Computed values

At the HSE06 hybrid DFT level, Mn2AlIn3 (No. 69) (remark: doubtful: the cell and its end members may not have kept one structure) shows an E_mix (ref. MnAl2 and MnIn2, both P4/mmm) of 40.93 meV/atom.
At the HSE03 level, MnAlIn (No. 74) (remark: not the ground state) shows an E_mix (ref. MnAl2 and MnIn2, both P4/mmm) of 64.72 meV/atom, a VRH Poisson's ratio of 0.220, a polycrystalline longitudinal elastic wave velocity vl of 4.323 km/s, a vt (polycrystal) of 2.589 km/s and a Debye temperature derived from elastic moduli of 308.5 K.